Simulation summary

Mg30NiMnO32 (P4/mmm) was studied in r2SCAN+U, where its effective mass of holes in the a–b plane equals 21 m₀ and its hole effective mass along the c axis equals 24 m₀.

AsHSe2 (P-1) was studied in r2SCAN+rVV10, where its hole mass mh at 24 degrees from [1−10] equals 0.12 m₀, its m* of holes at 24° from the a-axis equals 0.36 m₀ and its mh at 14° to [001] equals 1.4 m₀.

technetium oxide (Tc2O7) (Pbca) was studied in r2SCAN+rVV10, where its hole effective mass along [100] equals 1.6 m₀, its hole effective mass along the c axis equals 2.5 m₀ and its m*h,b equals 38 m₀.

Ba7IrB6O18 (R-3) was studied in r2SCAN, where its effective mass of holes in the a–b plane equals 31 m₀ and its hole effective mass along the c axis equals 37 m₀.